DFT results

Crystal  Space group  Case  Theory  Substitution energy [eV]
Sr₂Sc₂CAs₂  P-6m2  Ge_C, 1 out of 4  PBEsol  -1.70